First-principles data

Q: What does WC give for a neutral Al-on-Sn antisite in Ti4Mo2AlSn (space group R-3m) (32-atom cell)?
A: The density of states within about 0.4 eV of the Fermi energy is 0.640 states/eV per atom.

Q: What does optB88-vdW give for Al-site Sn in MgAl (space group R-3m) (substitution level 1/16)?
A: The density of states within about 0.4 eV of the Fermi energy is 0.430 states/eV per atom.

Q: What does PBE+D3(BJ) give for Ge-site As in Si₃C₂Ge (space group P3m1) (substitution level 1/4)?
A: The density of states within about 0.4 eV of the Fermi energy is 0.201 states/eV per atom.

Task: estimate the r2SCAN result for RuIr₃Si₈ (space group Cmmm).
Answer: density of states within about 0.4 eV of the Fermi energy 0.401 states/eV per atom